1. LiCa<sub>2</sub>C<sub>3</sub>H [P4/mbm]: DFT-r2SCAN formation enthalpy -0.38 eV/atom
2. PdP<sub>2</sub>O<sub>6</sub> [Pmna]: DFT-r2SCAN formation enthalpy -1.87 eV/atom
3. RuP2O7 [P-1]: DFT-r2SCAN formation enthalpy -1.94 eV/atom
4. LiSr<sub>2</sub>CoN<sub>2</sub> [P4<sub>2</sub>/mnm]: DFT-r2SCAN formation enthalpy -0.66 eV/atom
5. V<sub>5</sub>CAs<sub>3</sub> [P6<sub>3</sub>/mcm]: DFT-r2SCAN formation enthalpy -0.51 eV/atom
6. InAsS3 [Pnma]: r²SCAN+rVV10 formation enthalpy -0.43 eV/atom
7. Sr<sub>4</sub>GaRuO<sub>8</sub> [Cmmm]: DFT-r2SCAN formation enthalpy -2.54 eV/atom
8. Li<sub>2</sub>EuGeS<sub>4</sub> [I-42m]: DFT-r2SCAN formation enthalpy -1.42 eV/atom
9. BiCuOS (bismuth copper oxysulfide) [P4/nmm]: DFT-r2SCAN formation enthalpy -0.76 eV/atom
10. V<sub>2</sub>CAs [P6<sub>3</sub>/mmc]: DFT-r2SCAN formation enthalpy -0.62 eV/atom
11. Sc<sub>2</sub>S<sub>3</sub> (scandium(III) sulfide) [P-1]: DFT-r2SCAN formation enthalpy -2.19 eV/atom; vs measured: Sc2S3 (Fddd): formation enthalpy = -1171.5 kJ/mol (298 K)
12. BaMn(CO<sub>3</sub>)F<sub>2</sub> [P6<sub>3</sub>/m]: r²SCAN+U formation enthalpy -2.73 eV/atom